First-principles data

When H at an interstitial site (H$_\text{i}$) in tetragonal GeO$_{2}$ (charge +1, Cs symmetry, atom: the defect's H, with 1 O as neighbours) is calculated with DFT (r2SCAN), the ω$_{E}$ (stiffest axis, all other atoms clamped) is 3194 cm⁻¹, the middle principal Einstein frequency of the atom with the rest of the lattice held fixed is 1251 cm⁻¹ and the Einstein wavenumber along the softest principal axis (all other atoms fixed) is 905 cm⁻¹.

We ran DFT-PBEsol on perovskite (SrTiO$_{3}$)_4 containing 1 substitutional Hf at Ti positions (biaxially strained (111) film, ε = 0%, space group P1) (remark: not checked against measurements; for one orientation of the dopants) and found that its total-energy difference (strained minus stress-free cell) is 0.8 meV per formula unit and its average in-plane stress σ$_{avg}$ (> 0 for tension) is 0.1 GPa.

When SiCl$_{4}$/fluorinated β-Ga$_{2}$O$_{3}$(010) (F_t 2.9 nm⁻², F_br 8.7 nm⁻²) (coverage 0.73 per nm², reacted: split into SiCl3 (on F) and Cl (on Ga), 1 Si-Cl bond opened) is calculated with HSE06-D3//r2SCAN+rVV10 (remark: not checked against measurements; the surface is metastable, as it has a lower form; other products may be lower), the reactive adsorption energy E$_{ads}$ vs. gas-phase adsorbate (more negative = stronger binding) is -1.47 eV.

When H atom transfer from adsorbed TaHF$_{4}$ to the Al-terminated Al$_{3}$Ta(110) surface, leaving TaF$_{4}$* is calculated with r2SCAN+rVV10//rev-vdW-DF2 (remark: this method puts whole depositions too far uphill), the reaction energy with each species adsorbed separately is 0.38 eV.